Computed values

Within DFT (PBEsol), V_{S}× (site 8 of 8) in ordered Mg0.25Zn0.75S [P3m1] (48-atom host supercell) is found to have a mean outward relaxation of the nearest neighbours around the defect of -0.171 Å and a largest host-atom relaxation distance of 0.705 Å. Pt_{Au} (6-fold site) in Ni2AuIn2 [P3m1] (1 of 6 replaced) was studied in DFT (PBEsol), where its energy of substitution equals -0.07 eV. Hf_{Nb} in Nb2Ge [I4/mcm] (1 of 16 replaced) was studied in DFT (PBEsol), where its electronic DOS in a window of about ±0.4 eV centered on the Fermi energy equals 0.699 states/eV per atom. Within optB88-vdW, a neutral Mo vacancy in Ta3W3Mo [R3m] (28-atom cell, from the pure elements) (remark: doubtful: it includes the strain energy of another functional's geometry) is found to have a defect formation energy of 4.48 eV.